Calculated properties

## Sc2Se3 (Pnma)
rev-vdW-DF2 results
energy of formation: -1.7 eV/atom

## orthorhombic Pb4SnSe2Te3 (Imm2)
PET-OMat-S (machine-learned potential) results
energy of formation: -0.4 eV/atom